DFT results

Within DD-r2SCAN, Cu on Zn's site next to interstitial H in wurtzite ZnO (space group P63mc) (net spin 1 μB at charge +1 and 0 μB at charge 0) (remark: such values missed their lab check) is found to have an emission FWHM at 0 K for hole capture in charge state 0 of 0.45 eV.

Within DD-r2SCAN, a nitrogen interstitial defect in monoclinic zirconium(IV) oxide (space group P21/c) (net spin 1 μB at charge 0 and 0 μB at charge -1, in a metastable form at charge 0) (remark: one charge is never the lowest (negative U); such values missed their lab check) is found to have an emission FWHM at 0 K for electron capture in charge state 0 of 0.57 eV.

Within DD-r2SCAN, ruthenium substituting for titanium in tetragonal strontium titanium trioxide (space group I4/mcm) (net spin 3 μB at charge +1 and 2 μB at charge 0) (remark: depends on the cell's size; may include a distortion of the host itself; such values missed their lab check) is found to have an emission FWHM at 0 K for hole capture in charge state 0 of 0.54 eV.

Within DD-r2SCAN, arsenic on a lattice site adjacent to a hydrogen interstitial defect in cubic diamond (carbon) (net spin 1 μB at charge +1 and 0 μB at charge 0, in a metastable form at charge 0) (remark: the pair isn't bound at some charges; such values missed their lab check) is found to have an emission FWHM at 0 K for electron capture in charge state +1 of 0.38 eV and an emission FWHM at 0 K for hole capture in charge state 0 of 0.30 eV.

Gold on a lattice site adjacent to a chromium interstitial defect in diamond cubic elemental silicon (net spin 2 μB at charge +1 and 3 μB at charge 0) was studied in HSE06 (remark: may be a broken-symmetry spin state; such values missed their lab check), where its emission FWHM at 0 K for electron capture in charge state +1 equals 0.11 eV and its emission FWHM at 0 K for hole capture in charge state 0 equals 0.11 eV.

Phosphorus substituting for nitrogen adjacent to a hydrogen interstitial defect in hexagonal gallium mononitride (net spin 1 μB at charge 0 and 0 μB at charge -1, in a metastable form at charge -1) was studied in HSE06 (remark: one charge is never the lowest (negative U); such values missed their lab check), where its emission FWHM at 0 K for hole capture in charge state -1 equals 0.45 eV.

Fluorine substituting for carbon adjacent to a missing carbon atom in 4H-carborundum (on the quasi-cubic site of C and the quasi-cubic site of C, net spin 1 μB at charge +2 and 0 μB at charge +1, in a metastable form at charge +1) was studied in HSE06 (remark: such values missed their lab check), where its emission FWHM at 0 K for electron capture in charge state +2 equals 0.41 eV and its emission FWHM at 0 K for hole capture in charge state +1 equals 0.39 eV.

Chromium substituting for hafnium in HfZrO4 (hafnium zirconate) (space group Pc) (net spin 1 μB at charge +1 and 2 μB at charge 0) was studied in DD-r2SCAN (remark: such values missed their lab check), where its emission FWHM at 0 K for electron capture in charge state +1 equals 0.56 eV.

P on Ge's site next to a vacancy of Ge in zinc-blende SiGe (space group F-43m) (an ordered alloy, net spin 0 μB at charge +1 and 1 μB at charge 0, in a metastable form at charge 0) was studied in r²SCAN (remark: the same atoms are lower as another defect; such values missed their lab check), where its emission FWHM at 0 K for electron capture in charge state +1 equals 0.07 eV.

Ru on In's site in zinc-blende InP (space group F-43m) (net spin 1 μB at charge 0 and 2 μB at charge -1) was studied in HISS (remark: such values missed their lab check), where its emission FWHM at 0 K for hole capture in charge state -1 equals 0.16 eV.

Within r²SCAN, Pd on Ga's site in zinc-blende GaAs (space group F-43m) (net spin 2 μB at charge -1 and 1 μB at charge -2) (remark: the spin is unsure; such values missed their lab check) is found to have an emission FWHM at 0 K for hole capture in charge state -2 of 0.11 eV.

Iron substituting for titanium in anatase titanium(IV) oxide (net spin 4 μB at charge +2 and 3 μB at charge +1) was studied in HSE06 (remark: the same atoms are lower as another defect; the spin is unsure; such values missed their lab check), where its emission FWHM at 0 K for electron capture in charge state +2 equals 0.58 eV.